Calculated properties

At the HSE06 level, B on Ga's site next to In on Ga's site in wurtzite GaN (P63mc) (charge +1, spin 1/2, about C1 symmetry, nucleus: N with 4 Ga at 1.95 Å, 2.98 Å from the atom with the most spin) shows an isotropic part of the nitrogen-14 hyperfine tensor of 4.28 MHz, a dipolar hyperfine coupling T of ¹⁴N (A∥ = A_iso + 2T) of 2.50 MHz, a ¹⁴N nuclear quadrupole coupling constant of 0.21 MHz, an EFG asymmetry parameter η of 0.44, an integrated spin magnetization in the atom's Voronoi volume of 0.043 electrons and a l = 0 projected spin population in the atom's PAW sphere of 0.002 electrons.
At the PBEsol on HSE06 geometries level, an yttrium-for-aluminum substitution complexed with an oxygen-for-nitrogen substitution in w-aluminum nitride (charge 0, spin 1/2, about C1 symmetry, nucleus: N with 4 Al at 1.86 to 1.91 Å, 1.91 Å from the atom with the most spin) (remark: this charge is never the stable one) shows an isotropic part of the nitrogen-14 hyperfine tensor of 43.9 MHz, a dipolar hyperfine coupling T of ¹⁴N (A∥ = A_iso + 2T) of 2.13 MHz, a ¹⁴N nuclear quadrupole coupling constant of -0.23 MHz and an integrated spin magnetization in the atom's Voronoi volume of 0.069 electrons.
At the HSE06 level, a boron vacancy complexed with a nitrogen-on-boron antisite defect in h-boron nitride (at the measured lattice, charge 0, spin 1/2, about Cs symmetry, nucleus: N with 2 B at 1.38 to 1.40 Å, 2.47 Å from the atom with the most spin) shows an isotropic part of the nitrogen-14 hyperfine tensor of 102 MHz, a dipolar hyperfine coupling T of ¹⁴N (A∥ = A_iso + 2T) of 19.0 MHz, a ¹⁴N nuclear quadrupole coupling constant of 0.77 MHz, an EFG asymmetry parameter η of 0.84, an integrated spin magnetization in the atom's Voronoi volume of 0.387 electrons and a l = 0 projected spin population in the atom's PAW sphere of 0.039 electrons.
At the r2SCAN on HSE06 geometries level, a phosphorus-for-silicon substitution complexed with a magnesium-for-silicon substitution in β-silicon nitride (charge 0, spin 1/2, about C1 symmetry, nucleus: N with 1 P at 1.69 Å and 2 Si at 1.78 Å, 2.9 Å from the atom with the most spin) (remark: in a test radical the isotropic part was over 25% off the all-electron value) shows an isotropic part of the nitrogen-14 hyperfine tensor of 3.88 MHz and a dipolar hyperfine coupling T of ¹⁴N (A∥ = A_iso + 2T) of 2.74 MHz.